r²SCAN+rVV10 run on K2CaHg in Pbcm finished: magnetization M = 0.00 μB per atom
HSE06 hybrid DFT run on CdGeO₃ in P3̄1c finished: magnetization M = 0.00 μB per atom
optB86b-vdW run on NaOs₂O₂Br₆ in Immm finished: magnetization M = 0.00 μB per atom
r²SCAN+rVV10 run on double perovskite Cs2NaFeCl6 in Fm-3m finished: magnetization M = 0.00 μB per atom
r2SCAN meta-GGA run on Ga₄GeS₄ in I4̄ finished: magnetization M = 0.00 μB per atom
r²SCAN+rVV10 run on Pt₇Cu₂AgAlO₂ in R3m (remark: the magnetic order is undecided) finished: magnetization M = 0.01 μB per atom
r2SCAN meta-GGA run on TbPdCuP2 in I-4m2 (remark: 4f moments left out) finished: magnetization M = 0.00 μB per atom
r²SCAN+rVV10 run on ordered SnTe₀.₅Se₀.₅ in P2₁/m finished: magnetization M = 0.00 μB per atom
r²SCAN+rVV10 run on CsSb₂Br₇ in Fmm2 finished: magnetization M = 0.00 μB per atom
r²SCAN+rVV10 run on rock-salt BiSe finished: magnetization M = 0.00 μB per atom
r2SCAN meta-GGA run on Ti₂InB₂ in P6̄m2 finished: magnetization M = 0.00 μB per atom
r2SCAN meta-GGA run on Sc₅Tl₃ in P6₃/mcm finished: magnetization M = 0.00 μB per atom
r²SCAN+rVV10 run on Cs₃AlCl₆ in Fm3̄m finished: magnetization M = 0.00 μB per atom
r2SCAN meta-GGA run on Ca₂Ga₂I in P6₃/mmc finished: magnetization M = 0.00 μB per atom
r²SCAN+rVV10 run on Te₃O₇ in P1̄ finished: magnetization M = 0.00 μB per atom
r2SCAN meta-GGA run on Li₂ZnMo₂N₄ in P31m finished: magnetization M = 0.00 μB per atom
DFT (PBEsol) run on Sc₃Zr in P6₃/mmc finished: magnetization M = 0.00 μB per atom
r2SCAN meta-GGA run on La₂C₂Cl in C2/m finished: magnetization M = 0.00 μB per atom
DFT (PBEsol) run on CaLu3Pd4 in Im-3m finished: magnetization M = 0.00 μB per atom
r2SCAN meta-GGA run on cubic WO₃ finished: magnetization M = 0.00 μB per atom
r2SCAN meta-GGA run on MoN in P6₃/mmc finished: magnetization M = 0.00 μB per atom
r2SCAN meta-GGA run on Bi₆WO₁₂ in R3̄ finished: magnetization M = 0.00 μB per atom
r2SCAN meta-GGA run on Al₄Sb₂O₉ in P321 finished: magnetization M = 0.00 μB per atom
rev-vdW-DF2 run on ScSeCl in P3m1 finished: magnetization M = 0.00 μB per atom